Calculated properties

HSE06@PBE predicts that the BrClK<sub>2</sub>(11-20) surface (R-3m, rhombohedral) (film thickness 6.8 Å) has a calculated band gap of 5.0 eV.